{"formula": "Mo", "sg": "Im-3m", "case": "free-standing 4.01 nm thick (110) film, 18 atomic layers, 300 K, current along [1-1-1], by projection on atomic spheres", "xc": "r2SCAN", "fraction of the ballistic conductance carried by layer 7 from the top [%]": 5.2, "fraction of the ballistic conductance carried by layer 8 from the top [%]": 5.3, "fraction of the ballistic conductance carried by layer 9 from the top [%]": 5.3}
{"formula": "RuAl", "sg": "Pm-3m", "case": "isolated 3.01 nm thick (111) slab, 35-atomic-layer slab, Al termination on both surfaces, 300 K, current ∥ [10-1], atomic-sphere projection", "xc": "r2SCAN", "fraction of the ballistic conductance carried by layer 7 from the top (Al) [%]": 0.1, "fraction of the ballistic conductance carried by layer 8 from the top (Ru) [%]": 5.6, "fraction of the ballistic conductance carried by layer 9 from the top (Al) [%]": 0.2, "fraction of the ballistic conductance carried by layer 10 from the top (Ru) [%]": 6.1, "fraction of the ballistic conductance carried by layer 11 from the top (Al) [%]": 0.2, "fraction of the ballistic conductance carried by layer 12 from the top (Ru) [%]": 5.7}
{"formula": "MoP", "sg": "P-6m2", "case": "isolated 1.75 nm thick (0001) slab, 11 atomic layers, Mo-terminated on both sides, ordered N adlayer of 5.5 atoms/nm² on the top surface, T = 300 K, transport along [11-20], projected onto atomic spheres", "xc": "r2SCAN", "relative contribution of adsorbed nitrogen to the ballistic conductance [%]": 0.6, "fraction of the ballistic conductance carried by layer 1 from the top (Mo) [%]": 15.8, "fraction of the ballistic conductance carried by layer 2 from the top (P) [%]": 0.7, "fraction of the ballistic conductance carried by layer 3 from the top (Mo) [%]": 14.4, "fraction of the ballistic conductance carried by layer 4 from the top (P) [%]": 0.6, "fraction of the ballistic conductance carried by layer 5 from the top (Mo) [%]": 13.8}
{"formula": "Ru", "sg": "P63/mmc", "case": "isolated 2.35 nm thick (10-10) slab, thickness 20 atomic layers, ruthenium outermost on each face, cut 0.78 Å above the subsurface layer, 300 K, current flow in the [1-210] direction, resolved by atomic-sphere projection", "xc": "r2SCAN", "remark": "magnetic here, unlike the bulk, perhaps spuriously; functionals differ widely on its moments", "fraction of the ballistic conductance carried by layer 1 from the top [%]": 6.6, "fraction of the ballistic conductance carried by layer 2 from the top [%]": 6.3, "fraction of the ballistic conductance carried by layer 3 from the top [%]": 5.5, "fraction of the ballistic conductance carried by layer 4 from the top [%]": 4.7, "fraction of the ballistic conductance carried by layer 5 from the top [%]": 4.7, "fraction of the ballistic conductance carried by layer 6 from the top [%]": 4.9}
{"formula": "Cu", "sg": "Fm-3m", "case": "isolated 4.95 nm thick (111) slab, 24-layer slab at 300 K, current in the [10-1] direction, from site projections within atomic spheres", "xc": "r2SCAN", "fraction of the ballistic conductance carried by layer 1 from the top [%]": 4.3, "fraction of the ballistic conductance carried by layer 2 from the top [%]": 4.0, "fraction of the ballistic conductance carried by layer 3 from the top [%]": 4.2, "fraction of the ballistic conductance carried by layer 4 from the top [%]": 4.1, "fraction of the ballistic conductance carried by layer 5 from the top [%]": 4.2, "fraction of the ballistic conductance carried by layer 6 from the top [%]": 4.2}
{"formula": "CoSi", "sg": "P213", "case": "isolated 1.1 nm thick (100) slab, 20 atomic layers, Co/Si termination on both surfaces, each cut 0.87 Å above the next Co/Si layer, ordered H adlayer on the top surface at 5.2 atoms/nm², T = 300 K, transport along the higher-conductance in-plane <100> direction, projected onto atomic spheres", "xc": "r2SCAN", "remark": "magnetic here, unlike the bulk, perhaps spuriously; functionals differ widely on its moments", "relative contribution of adsorbed hydrogen to the ballistic conductance [%]": 0.2, "fraction of the ballistic conductance carried by layer 1 from the top (Co) [%]": 5.3, "fraction of the ballistic conductance carried by layer 2 from the top (Si) [%]": 0.7, "fraction of the ballistic conductance carried by layer 3 from the top (Si) [%]": 1.5, "fraction of the ballistic conductance carried by layer 4 from the top (Co) [%]": 8.9, "fraction of the ballistic conductance carried by layer 5 from the top (Co) [%]": 6.2}
{"formula": "CuAl2", "sg": "I4/mcm", "case": "isolated 1.87 nm thick (101) slab, 30 atomic layers thick, Al surface and Cu subsurface layers 0.34 Å apart on each side before relaxation, [1-1-1] transport at 300 K, resolved by projection onto atom-centered spheres", "xc": "r2SCAN", "fraction of the ballistic conductance carried by layer 13 from the top (Al) [%]": 2.2, "fraction of the ballistic conductance carried by layer 14 from the top (Cu) [%]": 5.8, "fraction of the ballistic conductance carried by layer 15 from the top (Al) [%]": 2.4}
{"formula": "CoSi2", "sg": "Fm-3m", "case": "free-standing 3.07 nm thick (111) film, 30 atomic layers, both faces Si-terminated and cut 0.77 Å above the next Co layer, with 8.2 O atoms/nm² adsorbed in an ordered layer on the top face, 300 K, current along [10-1], by projection on atomic spheres", "xc": "r2SCAN", "fraction of the ballistic conductance carried by layer 24 from the top (Si) [%]": 1.0, "fraction of the ballistic conductance carried by layer 25 from the top (Si) [%]": 1.1, "fraction of the ballistic conductance carried by layer 26 from the top (Co) [%]": 7.6, "fraction of the ballistic conductance carried by layer 27 from the top (Si) [%]": 1.0, "fraction of the ballistic conductance carried by layer 28 from the top (Si) [%]": 1.3, "fraction of the ballistic conductance carried by layer 29 from the top (Co) [%]": 9.6}
{"formula": "Os", "sg": "P63/mmc", "case": "isolated 2.38 nm thick (0001) slab, 11-layer slab at 300 K, current in the [11-20] direction, from site projections within atomic spheres", "xc": "r2SCAN", "fraction of the ballistic conductance carried by layer 1 from the top [%]": 12.6, "fraction of the ballistic conductance carried by layer 2 from the top [%]": 7.8, "fraction of the ballistic conductance carried by layer 3 from the top [%]": 8.5, "fraction of the ballistic conductance carried by layer 4 from the top [%]": 8.7, "fraction of the ballistic conductance carried by layer 5 from the top [%]": 8.4, "fraction of the ballistic conductance carried by layer 6 from the top [%]": 8.0}
{"formula": "PtAl", "sg": "P213", "case": "isolated 0.56 nm thick (111) slab, 8 at. layers, dissimilar faces, top Pt-term. and cut 0.87 Å above next Al layer, T = 300 K, I ∥ [10-1], atomic-sphere-projected", "xc": "r2SCAN", "fraction of the ballistic conductance carried by layer 7 from the top (Pt) [%]": 37.6, "fraction of the ballistic conductance carried by layer 8 from the top (Al) [%]": 3.0}